{"formula": "hydroxylated m-HfO2(-111) with 2.3 terminal and 2.3 bridging OH groups per nm²", "case": "reaction O-H* + O-Zr(C5H5)(NMe2)2* → (O)2Zr(C5H5)(NMe2)* + HNMe2 (later ligand exchange; following O-H* + ZrCp(NMe2)3 → O-Zr(C5H5)(NMe2)2* + HNMe2; the grafted Zr is bonded to two O of the surface), 1.31 nm² cell", "xc": "rev-vdW-DF2//r2SCAN+rVV10", "remark": "not checked against measurements", "reaction energy ΔE_r to the isolated products [eV]": 1.20, "E_rxn to the isolated products, best site sampled [eV]": 0.77, "ΔE_rxn (adsorbed products, before desorption) [eV]": 0.70, "energy cost of desorbing the gaseous product from the surface [eV]": 0.50}
{"formula": "hydrogenated amorphous SiCN with 21 atomic percent hydrogen (simulated as Si46N32C26H28)", "case": "reaction Si-H + H2 → Si-H + H2 of one molecule with one Si-H bond, mean over 3 typical bonds", "xc": "r2SCAN on r2SCAN+rVV10 geometries", "remark": "the same calculation in r2SCAN+rVV10 missed its lab check on reaction energies; the glass is a bond-switching model; this glass's gap and easiest reactions may be those of defects; an exchange, so it measures only a rearrangement of the glass", "ΔE_rxn (vs. free molecule + empty glass, by-product removed to the gas phase, negative = favourable) [eV]": 0.00}
{"formula": "ZrF4 (β polymorph), (-111) surface", "case": "ligand transfer F* + In(CH3)3 → CH3* + InF(CH3)2, which hands CH3 to a top Zr atom (originally bonded to 6 F), 1.80 nm² cell", "xc": "rev-vdW-DF2//r2SCAN+rVV10", "remark": "not checked against measurements", "energy of the separated products relative to the separated reactants [eV]": 1.13, "energy change from the separated reactants to the products as adsorbed, desorption not included [eV]": -0.71, "desorption energy of the gaseous reaction product [eV]": 1.83}
{"formula": "clean Si(001)-2×1", "case": "reaction GeH3SiH3(g) → GeH2SiH3* + H* (dissociative adsorption) at facing atoms of two dimer rows (bare Si and bare Si), 2.36 nm² cell", "xc": "r2SCAN+rVV10", "remark": "not checked against measurements; a state with two lone dangling bonds may have a lower, spin-polarized form", "product energy relative to the isolated reactants [eV]": -2.51}
{"formula": "reaction Ti(CH3)2Cp2* → Ti(CH2)(CH3)Cp2* + H* on Si/Ti-terminated Ti5Si3(0001)", "xc": "rev-vdW-DF2", "remark": "this method puts whole depositions too far uphill; the program warned about an electronic state; a bond is so stretched that an adsorbate may be little more than its pieces; an adsorbate's ring lies on the surface, and has nearly left its metal", "reaction energy E_rxn, non-interacting separate adsorbates [eV]": -1.99}
{"formula": "a-SnO2", "case": "reaction Sn-O + HCl → Sn-Cl + H-O of one molecule with one Sn-O bond, at one 2.22 Å bond picked as typical, with the attacked Sn bonded to 7 O, and the leaving O to 3 Sn at angles of 113° and 139° to the bond", "xc": "PBE0-D3(BJ) on r2SCAN+rVV10 geometries", "remark": "the same calculation in r2SCAN+rVV10 missed its lab check on reaction energies; a learned potential made the glass; other bonds change too; the search is unsure in glasses with a metal; the molecule falls apart with no barrier; the attacked bond doesn't fully break", "E(product) − E(empty glass) − E(free molecule) [eV]": 2.08}
{"formula": "OC(O)CCO* → CC(O)O* + CO* on Ir(100)", "xc": "r2SCAN+rVV10//rev-vdW-DF2", "remark": "not checked against measurements", "reaction energy E_rxn, non-interacting separate adsorbates [eV]": -0.98}
{"formula": "reaction ZrHCp2Cl* + H* → ZrCp2Cl* + H2* on Al-terminated D023-ZrAl3(110)", "xc": "rev-vdW-DF2", "remark": "this method puts whole depositions too far uphill", "reaction energy E_rxn, non-interacting separate adsorbates [eV]": 0.71}
{"formula": "reaction Rh(cod)* → Rh* + cod* on Rh(100)", "case": "cod: 1,5-cyclooctadiene", "xc": "RPBE//rev-vdW-DF2", "remark": "this method puts whole depositions too far uphill", "reaction energy E_rxn, non-interacting separate adsorbates [eV]": 1.06}
{"formula": "PSG with a 1:8 P:Si atomic ratio (modeled as Si32P4O74)", "case": "reaction P=O + HCl → P(Cl)-OH of one molecule with one P=O bond, at one 1.45 Å bond picked for a low transition state and for a low product, with the attacked P bonded to 4 O, and the double bond's O to 1 P", "xc": "PBE0-D3(BJ) on r2SCAN+rVV10 geometries", "remark": "the same calculation in r2SCAN+rVV10 missed its lab check on reaction energies; the glass is a bond-switching model", "E(product) − E(empty glass) − E(free molecule) [eV]": 0.70}
{"formula": "the reaction NiCpN* → NiN* + (Cp)* on Al-terminated NiAl(100)", "xc": "r2SCAN+rVV10//rev-vdW-DF2", "remark": "this method puts whole depositions too far uphill", "reaction energy E_rxn, non-interacting separate adsorbates [eV]": -0.24}
{"formula": "borosilicate glass with an atomic ratio B:Si = 4:15 (modeled as Si30B8O72)", "case": "reaction B-O + HCl → B-Cl + H-O of one molecule with one B-O bond, at one 1.37 Å bond picked as typical, with the attacked B bonded to 3 O, and the leaving O to 1 B and 1 Si at an angle of 131° to the bond", "xc": "PBE0-D3(BJ) on r2SCAN+rVV10 geometries", "remark": "the same calculation in r2SCAN+rVV10 missed its lab check on reaction energies; the glass is a bond-switching model", "E(product) − E(empty glass) − E(free molecule) [eV]": 0.54}